Calculated properties

Compound; Symmetry; Case; Method; Remark; Result; experiment
ZrNbSe2Te2; P3m1; -; DFT (LDA); -; density of states within about 0.2 eV of the Fermi level 0.597 states/eV per atom; -
hexagonal Hf2Rh2GaAl; P-6m2; using the Ti2Rh2GaAl cell parameters; DFT (r2SCAN); -; density of states within about 0.2 eV of the Fermi level 0.444 states/eV per atom; -
cubic MgYCu4; F-43m; -; hybrid DFT (HSE06); -; density of states within about 0.2 eV of the Fermi level 0.327 states/eV per atom; -
cubic trimanganese silicide; Pm-3n; 6 GPa; DFT-PBEsol; -; "density of states within about 0.2 eV of the Fermi level 1.386 states/eV per atom; spin polarisation near the Fermi level 32.48 %; largest spin moment on one atom 0.489 μB"; Mn3Si (D0_3, Fm-3m) at ambient pressure: ordered moment = 0.19 μB (for Mn, 4.2 K, B/D sites)
tetragonal Sc5Ag4Zn; P4/mmm; -; r2SCAN+D3(BJ); -; density of states within about 0.2 eV of the Fermi level 0.734 states/eV per atom; -
hexagonal Nb2Ti3N5; P-6m2; -; DFT-PBEsol; -; "density of states within about 0.2 eV of the Fermi level 0.615 states/eV per atom; spin polarisation near the Fermi level -0.98 %; largest spin moment on one atom 0.276 μB"; -
A15 triniobium germanide; -; -; WC; -; density of states within about 0.2 eV of the Fermi level 1.423 states/eV per atom; -
Fe5Pb; P-3m1; spins ferromagnetic; DFT-PBEsol; -; "density of states within about 0.2 eV of the Fermi level 0.670 states/eV per atom; spin polarisation near the Fermi level -22.62 %; largest spin moment on one atom 2.444 μB"; -
orthorhombic AgCu4CoSn2; Pmm2; -1% (010) biaxial strain; DFT-PBEsol; doubtful; "density of states within about 0.2 eV of the Fermi level 0.560 states/eV per atom; spin polarisation near the Fermi level -19.94 %; largest spin moment on one atom 0.506 μB; energy relative to the unstrained cell 1.829 meV/atom"; -
rhombohedral B5NAs2Sb2; R3m; -; hybrid DFT (HSE06); -; density of states within about 0.2 eV of the Fermi level 0.046 states/eV per atom; -
hexagonal Sc6RuSe2; P-62m; -; DFT (r2SCAN); -; density of states within about 0.2 eV of the Fermi level 0.913 states/eV per atom; -
rhombohedral Mg2Ni3As; R-3m; -; HSEsol; -; density of states within about 0.2 eV of the Fermi level 0.363 states/eV per atom; -
TiMo7; Cmmm; -3% biaxial strain in the (100) plane; DFT (LDA); -; density of states within about 0.2 eV of the Fermi level 0.706 states/eV per atom; -
tetragonal Mo8Co; I4/mmm; -; DFT (LDA); -; "density of states within about 0.2 eV of the Fermi level 0.966 states/eV per atom; spin polarisation near the Fermi level -2.39 %; largest spin moment on one atom 1.428 μB"; -
tetragonal La2NiAl4Ge2; I4/mmm; +2.4% (100) biaxial strain; r2SCAN-L; -; density of states within about 0.2 eV of the Fermi level 0.530 states/eV per atom; -
orthorhombic MoRe2B4; Immm; using the MoMn2B4 cell parameters; DFT (r2SCAN); -; density of states within about 0.2 eV of the Fermi level 0.427 states/eV per atom; -